Computed values

compound	system	theory	remark	result
amorphous In-Ga mixed oxide with a molar In-to-Ga ratio of 1:2	Ga atom (neighbours O at 1.84, 1.86 and 1.88 Å; H at 1.59 Å; nearest metal Ga at 2.97 Å; 1.59 Å from the defect) at an O vacancy holding one H (charge +1; as H on metal; the missing O was bonded to 3 Ga; nearest metals Ga at 1.9 Å, Ga at 1.9 Å, Ga at 2.6 Å, In at 3.2 Å and Ga at 3.3 Å)	r2SCAN	such values missed their lab check; a learned potential made the glass	NQCC C_Q for Ga-71 -17.7 MHz; quadrupolar asymmetry 0.77
amorphous Ga-Zn oxide (Ga:Zn = 5:1)	Ga atom (bonded to 5 O at 1.87 to 1.97 Å), defect-free, quenched sample 3	HSE06 on r2SCAN geometries	such values missed their lab check; a learned potential made the glass; the sign means little, as η is near 1	NQCC C_Q for Ga-71 -8.8 MHz
Ga2O3 (amorphous)	Ga atom (bonded to 4 O at 1.83 to 1.91 Å) (the higher in coupling of 2 such), sample 6, generated by quenching, no defect introduced	r2SCAN	such values missed their lab check; a learned potential made the glass	NQCC C_Q for Ga-71 27.4 MHz; quadrupolar asymmetry 0.35
amorphous In-Ga mixed oxide with a molar In-to-Ga ratio of 1:5	Ga atom (bonded to 5 O at 1.88 to 1.95 Å), sample 8, generated by quenching, no defect introduced	HSE06 on r2SCAN geometries	such values missed their lab check; a learned potential made the glass	NQCC C_Q for Ga-71 18.8 MHz